Simulation summary

hybrid DFT (HSE06) predicts that AsGa4P3 (Cm, #8) (remark: doubtful: it includes the strain energy of another functional's geometry) has an excess enthalpy over a mechanical mixture of P63mc GaAs and P63mc GaP of 6.743 meV atom⁻¹.